Calculated properties

compound & space group & case & theory & result \\
\hline
ScGeTe & P4/nmm, no. 129 & - & DFT (PBEsol) & basal-plane resistivity scaling figure of merit (ρ$_{0λ}$) 10.60 10⁻¹⁶ Ω m²; product of resistivity and electron mean free path along the c direction 20.51 10⁻¹⁶ Ω m²; Poisson's ratio (Hill) 0.242; longitudinal acoustic velocity (polycrystalline average) 4.600 km s⁻¹; transverse elastic wave velocity in the polycrystal 2.683 km s⁻¹; elastic-constant Debye temperature T$_D$ 319.8 K \\
LuLaS$_2$ & R-3m, no. 166 & - & SOGGA & basal-plane resistivity scaling figure of merit (ρ$_{0λ}$) 14.03 10⁻¹⁶ Ω m²; product of resistivity and electron mean free path along the c direction 15.51 10⁻¹⁶ Ω m² \\
InNb$_2$C & R3m, no. 160 & - & DFT (PBEsol) & basal-plane resistivity scaling figure of merit (ρ$_{0λ}$) 11.71 10⁻¹⁶ Ω m²; product of resistivity and electron mean free path along the c direction 40.11 10⁻¹⁶ Ω m² \\
NiTaSi & F-43m, no. 216 & +1% isotropic strain within the (001) plane & r²SCAN+rVV10 & basal-plane resistivity scaling figure of merit (ρ$_{0λ}$) 9.435 10⁻¹⁶ Ω m²; product of resistivity and electron mean free path along the c direction 9.489 10⁻¹⁶ Ω m²; energy difference ΔE with respect to the unstrained lattice 2.791 meV/atom; average in-plane normal stress (+ tensile, − compressive) 2.999 GPa \\